First-principles data

When H2 adsorbed on amorphous SiO2 with 4.1 OH per nm², carrying the product of O-H* + Ru(acac)2(CO)2 → O-Ru(acac)(CO)2* + Hacac (1.45 nm² cell) is calculated with transition-state theory on HSE06-D3(BJ)//r2SCAN+rVV10 (remark: not checked against measurements; one patch of a glass that a learned potential made; the precursor's own reaction is doubtful; the slab has a lower form), the Arrhenius activation energy of molecular desorption (250 °C) is 0.57 eV, the log10 of the rate constant of molecular desorption in s⁻¹ (150 °C) is 8.7, the log10 of the rate constant of molecular desorption in s⁻¹ (250 °C) is 10.0, the log10 of the rate constant of molecular desorption in s⁻¹ (350 °C) is 10.8 and the log10 of the rate constant of molecular desorption in s⁻¹ (450 °C) is 11.5. When MoCl5 adsorbed on pristine Si–Co–Si trilayer-terminated CoSi₂(111) (lateral cell area: 1.10 nm²) is calculated with transition-state theory on rev-vdW-DF2//r2SCAN+rVV10 (remark: not checked against measurements; a lower, reacted state exists), the Arrhenius activation energy of molecular desorption (250 °C) is 2.31 eV, the log10 of the rate constant of molecular desorption in s⁻¹ (150 °C) is -9.2, the log10 of the rate constant of molecular desorption in s⁻¹ (250 °C) is -3.9, the log10 of the rate constant of molecular desorption in s⁻¹ (350 °C) is -0.3 and the log10 of the rate constant of molecular desorption in s⁻¹ (450 °C) is 2.2. When bis(ethylcyclopentadienyl)ruthenium adsorbed on a full inhibitor layer of 1,3-diisopropylimidazol-2-ylidene (bound by IiPr → IiPr*; 1.3 per nm²), less one molecule per cell, on clean copper (111) surface (lateral cell area: 1.48 nm²) is calculated with transition-state theory on r2SCAN+rVV10 (remark: not checked against measurements; with estimated vibrations), the Arrhenius activation energy of molecular desorption (250 °C) is 1.10 eV, the log10 of the prefactor of molecular desorption in s⁻¹ (250 °C) is 18.2, the log10 of the rate constant of molecular desorption in s⁻¹ (150 °C) is 5.1, the log10 of the rate constant of molecular desorption in s⁻¹ (250 °C) is 7.6 and the log10 of the rate constant of molecular desorption in s⁻¹ (350 °C) is 9.3. We ran transition-state theory on optB88-vdW//r2SCAN+rVV10 on (cyclopentadienyl)tris(dimethylamido)hafnium adsorbed on a full inhibitor layer of trimethoxy(phenyl)silane (bound by SiPh(OMe)3 + H* → SiC8H11O2* + CH4O; 2.5 per nm²) on non-crystalline HfO₂ with 6.7 surface OH groups per square nanometer (lateral cell area: 1.19 nm²) (remark: not checked against measurements; one patch of a glass that a learned potential made; with estimated vibrations) and found that its Arrhenius activation energy of molecular desorption (250 °C) is 0.95 eV, its log10 of the rate constant of molecular desorption in s⁻¹ (150 °C) is 7.8, its log10 of the rate constant of molecular desorption in s⁻¹ (250 °C) is 9.9 and its log10 of the rate constant of molecular desorption in s⁻¹ (350 °C) is 11.4. We ran transition-state theory on optB88-vdW//r2SCAN+rVV10 on MoCl5 adsorbed on a full inhibitor layer of butanal (bound by butanal → C4H7O* + ½ H2; 6.1 per nm²), less one molecule per cell, on clean cobalt (0001) surface (lateral cell area: 1.47 nm²) (remark: not checked against measurements; it binds more strongly between the inhibitors; the adsorbed precursor is ionized, so this holds only at about one per cell; the inhibitors move aside, over an unknown barrier; the reference layer relaxed to a lower form; with estimated vibrations) and found that its Arrhenius activation energy of molecular desorption (400 °C) is 1.23 eV, its log10 of the rate constant of molecular desorption in s⁻¹ (250 °C) is 5.0, its log10 of the rate constant of molecular desorption in s⁻¹ (400 °C) is 7.6 and its log10 of the rate constant of molecular desorption in s⁻¹ (550 °C) is 9.3. When (1-ethyl-1,4-cyclohexadiene)(ethylbenzene)ruthenium adsorbed on bare C54 TiSi₂(001) surface (lateral cell area: 1.57 nm²) is calculated with transition-state theory on optB88-vdW//r2SCAN+rVV10 (remark: not checked against measurements; the adsorbed molecule has a nearly broken bond; the slab has a lower form), the Arrhenius activation energy of molecular desorption (250 °C) is 3.33 eV, the log10 of the rate constant of molecular desorption in s⁻¹ (150 °C) is -21.8, the log10 of the rate constant of molecular desorption in s⁻¹ (250 °C) is -14.2, the log10 of the rate constant of molecular desorption in s⁻¹ (350 °C) is -9.0 and the log10 of the rate constant of molecular desorption in s⁻¹ (450 °C) is -5.3. We ran transition-state theory on ωB97M-V//r2SCAN+rVV10 on MoO2Cl2 adsorbed on a full inhibitor layer of pinacolborane (bound by HBpin + H* → BC6H12O2* + H2; 2.7 per nm²), less one molecule per cell, on non-crystalline Al₂O₃ with 7.2 surface OH groups per square nanometer (lateral cell area: 1.11 nm²) (remark: not checked against measurements; one patch of a glass that a learned potential made; the slab has a lower form; with estimated vibrations) and found that its Arrhenius activation energy of molecular desorption (400 °C) is 1.56 eV, its log10 of the rate constant of molecular desorption in s⁻¹ (250 °C) is 3.3, its log10 of the rate constant of molecular desorption in s⁻¹ (400 °C) is 6.7 and its log10 of the rate constant of molecular desorption in s⁻¹ (550 °C) is 8.8. When Mo(CO)6 adsorbed on a full inhibitor layer of trichloro(propyl)silane (bound by Si(nPr)Cl3 → SiC3H7Cl2* + Cl*; 1.7 per nm²), less one molecule per cell, on bare TiN(100) (1.78 nm² cell) is calculated with transition-state theory on rev-vdW-DF2//r2SCAN+rVV10 (remark: not checked against measurements; its electronic state is in doubt; with estimated vibrations), the Arrhenius activation energy of molecular desorption (250 °C) is 1.01 eV, the log10 of the rate constant of molecular desorption in s⁻¹ (150 °C) is 6.9, the log10 of the rate constant of molecular desorption in s⁻¹ (250 °C) is 9.2 and the log10 of the rate constant of molecular desorption in s⁻¹ (350 °C) is 10.7. When bis(cyclopentadienyl)ruthenium adsorbed on Si(100)-(2×1) with two Cl per dimer, one on each dimer atom (lateral cell area: 1.18 nm²) is calculated with transition-state theory on rev-vdW-DF2//r2SCAN+rVV10 (remark: not checked against measurements), the Arrhenius activation energy of molecular desorption (250 °C) is 0.38 eV, the log10 of the rate constant of molecular desorption in s⁻¹ (150 °C) is 11.9 and the log10 of the rate constant of molecular desorption in s⁻¹ (250 °C) is 12.8. When methoxo(methyl)bis(methylcyclopentadienyl)hafnium adsorbed on a full inhibitor layer of aniline (bound by aniline → C6H6N* + ½ H2; 2.7 per nm²) on bare W(110) (1.48 nm² cell) is calculated with transition-state theory on r2SCAN+rVV10 (remark: not checked against measurements; with estimated vibrations), the Arrhenius activation energy of molecular desorption (250 °C) is 0.89 eV, the log10 of the prefactor of molecular desorption in s⁻¹ (250 °C) is 18.8, the log10 of the rate constant of molecular desorption in s⁻¹ (150 °C) is 8.1, the log10 of the rate constant of molecular desorption in s⁻¹ (250 °C) is 10.2 and the log10 of the rate constant of molecular desorption in s⁻¹ (350 °C) is 11.6. We ran transition-state theory on optB88-vdW//r2SCAN+rVV10 on tetrakis(dimethylamido)hafnium adsorbed on a full inhibitor layer of 1,3-diisopropylimidazol-2-ylidene (bound by IiPr → C9H15N2* + ½ H2; 1.9 per nm²) on clean ruthenium (0001) surface (lateral cell area: 1.57 nm²) (remark: not checked against measurements; with estimated vibrations) and found that its Arrhenius activation energy of molecular desorption (250 °C) is 0.84 eV, its log10 of the rate constant of molecular desorption in s⁻¹ (150 °C) is 9.1, its log10 of the rate constant of molecular desorption in s⁻¹ (250 °C) is 11.0 and its log10 of the rate constant of molecular desorption in s⁻¹ (350 °C) is 12.3. When Mo(CO)6 adsorbed on a full inhibitor layer of acetic acid (bound by AcOH → C2H3O* + O* + ½ H2; 3.9 per nm²) on bare Mo(110) (1.54 nm² cell) is calculated with transition-state theory on r2SCAN+rVV10 (remark: not checked against measurements; with estimated vibrations), the Arrhenius activation energy of molecular desorption (250 °C) is 0.46 eV, the log10 of the prefactor of molecular desorption in s⁻¹ (250 °C) is 16.4, the log10 of the rate constant of molecular desorption in s⁻¹ (150 °C) is 10.9, the log10 of the rate constant of molecular desorption in s⁻¹ (250 °C) is 12.0 and the log10 of the rate constant of molecular desorption in s⁻¹ (350 °C) is 12.7. When bis(hexafluoroacetylacetonato)copper adsorbed on amorphous Si3N4 with 4.3 NH2 and 4.3 NH per nm² (2.33 nm² cell) is calculated with transition-state theory on rev-vdW-DF2//r2SCAN+rVV10 (remark: not checked against measurements; a lower, reacted state exists; one patch of a glass that a learned potential made; the slab has a lower form), the Arrhenius activation energy of molecular desorption (250 °C) is 1.25 eV, the log10 of the rate constant of molecular desorption in s⁻¹ (150 °C) is 4.1, the log10 of the rate constant of molecular desorption in s⁻¹ (250 °C) is 6.9, the log10 of the rate constant of molecular desorption in s⁻¹ (350 °C) is 8.8 and the log10 of the rate constant of molecular desorption in s⁻¹ (450 °C) is 10.2. We ran transition-state theory on ωB97M-V//r2SCAN+rVV10 on Mo(CO)6 adsorbed on Si₀.₅Ge₀.₅(100) with Si–Ge dimers each carrying OH on the Si and H on the Ge, the OH alternating sides along the row (lateral cell area: 1.22 nm²) (remark: not checked against measurements; one random arrangement of the alloy) and found that its Arrhenius activation energy of molecular desorption (250 °C) is 0.57 eV, its log10 of the rate constant of molecular desorption in s⁻¹ (150 °C) is 10.1, its log10 of the rate constant of molecular desorption in s⁻¹ (250 °C) is 11.5, its log10 of the rate constant of molecular desorption in s⁻¹ (350 °C) is 12.3 and its log10 of the rate constant of molecular desorption in s⁻¹ (450 °C) is 12.9. When HfCl4 adsorbed on a full inhibitor layer of (dimethylamino)trimethylsilane (bound by SiMe3(NMe2) → SiC5H14N* + ½ H2; 2.0 per nm²), less one molecule per cell, on clean rhodium (111) surface (lateral cell area: 0.99 nm²) is calculated with transition-state theory on r2SCAN+rVV10 (remark: not checked against measurements; r2SCAN+rVV10's magnetism here may be an artefact; with estimated vibrations), the Arrhenius activation energy of molecular desorption (250 °C) is 2.41 eV, the log10 of the prefactor of molecular desorption in s⁻¹ (250 °C) is 17.5, the log10 of the rate constant of molecular desorption in s⁻¹ (150 °C) is -11.2, the log10 of the rate constant of molecular desorption in s⁻¹ (250 °C) is -5.7 and the log10 of the rate constant of molecular desorption in s⁻¹ (350 °C) is -2.0.